DFT results

crystal & system & functional & remark & result \\
\hline
clean Si(001)-2×1 & band of the wag of GeH2 bonded to Ge (one mode per cell) at the reacting site after the step Ge2H6(g) → Ge2H5* + H* (at neighbouring atoms of two dimers in one row (bare Si and bare Ge)), 2.4 nm² cell & rev-vdW-DF2 & not checked against measurements; the product may have lower forms & integrated IR absorption intensity per cell, polarised along the surface normal 16 km/mol \\
hydroxylated α-Al2O3(0001), with 15.3 bridging OH per nm² & band of the bend of CH bonded to two C (the 7th highest in wavenumber of 9 such; one mode per cell) at the reacting site after the step O-H* + SiPh(OMe)3 → O-SiPh(OMe)2* + MeOH, 1.4 nm² cell & DFT (PBEsol) & not checked against measurements; the product may have lower forms & integrated IR absorption intensity per cell, polarised along the surface normal 0.5 km/mol \\
Ru(0001) (clean) & band of the bend of CH bonded to two C and Co (mixed with the C-C stretch of CH bonded to two C and Co; the 3rd highest in wavenumber of 6 such; 2 modes per cell) at the reacting site after the step CoCp(CO)2 → Co(C5H5)(CO)* + CO*, 1.0 nm² cell & DFT (PBEsol) & not checked against measurements; the product may have lower forms & integrated IR absorption intensity per cell, polarised along the surface normal 0.6 km/mol \\
Al(111) (clean) & band of the bend of CH bonded to two C and Ru (mixed with the bend of CH bonded to two C; the 3rd highest in wavenumber of 6 such; 3 modes per cell) at the reacting site after the step RuCp2 → Ru(C5H5)* + C5H5*, 1.1 nm² cell & r²SCAN+rVV10 & not checked against measurements; the product may have lower forms & integrated IR absorption intensity per cell, polarised along the surface normal 0.2 km/mol \\
clean p(2×2)-reconstructed Ge(100) surface with asymmetric dimers & band of the rock of CH3 bonded to C (mixed with the rock of CH3 bonded to N; C-C stretch of CH3 bonded to C; the highest in wavenumber of 3 such; 5 modes per cell) at the reacting site after the step Hf(NEtMe)4 → Hf(NEtMe)3* + NEtMe*, 1.3 nm² cell & DFT (PBEsol) & not checked against measurements; another conformer than in r2SCAN+rVV10; the product may have lower forms & integrated IR absorption intensity per cell, polarised along the surface normal 2.6 km/mol \\
α-cristobalite SiO2(101) with 4.9 single silanols per nm² & band of the S-H stretch of SH bonded to Mo (one mode per cell) at the reacting site after the step O-MoCl4* + H2S → O-MoCl3(SH)* + HCl (earlier: MoCl5 binds at O-H and loses Cl as HCl), 1.6 nm² cell & r²SCAN+rVV10 & not checked against measurements; the product may have lower forms & integrated IR absorption intensity per cell, polarised along the surface normal 0.0 km/mol \\
a-InGaZnO$_4$ (6.9 OH/nm²) & band of the O-H stretch of OH bonded to Ga and In (one mode per cell) at the reacting site before the step O-H* + SiH3(NiPr2) → O-SiH3* + HNiPr2, 1.2 nm² cell & DFT (PBEsol) & not checked against measurements; one small patch, and a learned potential made the glass; rough, from few k-points & in-plane infrared intensity I$_x$ + I$_y$ per cell 37 km/mol \\
β-Si$_3$N$_4$(0001) functionalized with NH$_2$ at 6.0/nm² and NH at 6.0/nm² & band of the bend of NH bonded to Hf and Si (one mode per cell) at the reacting site after the step N-H* + N-HfCl3* → (N)2HfCl2* + HCl (earlier: HfCl4 binds at N-H and loses Cl as HCl), 1.5 nm² cell & DFT (PBEsol) & not checked against measurements; another conformer than in r2SCAN+rVV10; the product may have lower forms & integrated IR absorption intensity per cell, polarised along the surface normal 29 km/mol \\
Rh(111) (clean) & band of the C-O stretch of O bonded to C and Rh (one mode per cell) at the reacting site after the step CoCp(CO)2 → Co(C5H5)(CO)* + CO*, 1.0 nm² cell & rev-vdW-DF2 & not checked against measurements; the product may have lower forms & integrated IR absorption intensity per cell, polarised along the surface normal 14 km/mol \\
hydroxylated monoclinic HfO2(001), with 7.6 bridging OH per nm² & band of the Mo-Cl stretch of Cl bonded to Mo (one mode per cell) at the reacting site before the step O-H* + O-MoO2Cl* → (O)2MoO2* + HCl (earlier: MoO2Cl2 binds at O-H and loses Cl as HCl), 1.1 nm² cell & DFT (PBEsol) & not checked against measurements; less sure, as it couples to atoms that were held & integrated IR absorption intensity per cell, polarised along the surface normal 11 km/mol \\
Mo(110) (clean) & band of the in-plane vibration of H bonded to three Mo (mixed with the up-and-down vibration of H bonded to three Mo; the higher in wavenumber of 2 such; one mode per cell) at the reacting site after the step N2H4 → NHNH2* + H* (N2H4 dissociates at a bond to H), 1.1 nm² cell & DFT (PBEsol) & not checked against measurements; the product may have lower forms & integrated IR absorption intensity per cell, polarised along the surface normal 0.2 km/mol \\
Ir(111) (clean) & band of the skeletal bend at CH bonded to two C and Ir (mixed with the Ir-C stretch of CH bonded to two C and Ir; the 2nd highest in wavenumber of 4 such; one mode per cell) at the reacting site after the step RuCp2 → Ru(C5H5)* + C5H5*, 1.0 nm² cell & rev-vdW-DF2 & not checked against measurements; the product may have lower forms & integrated IR absorption intensity per cell, polarised along the surface normal 0.0 km/mol \\